Computed values

| Formula | Space group | Case | Functional | Transition level above valence band (+2/+1) [eV] | Pressure coefficient of the transition level's height above the valence band (+2/+1) [meV/GPa] | Pressure coefficient of the transition level's depth below the conduction band (+2/+1) [meV/GPa] |
|---|---|---|---|---|---|---|
| diamond cubic Si | Fd-3m | S on Si's site next to interstitial O, in its lowest form at each charge | hybrid DFT (HSE06) | 0.47 | 14 | -32 |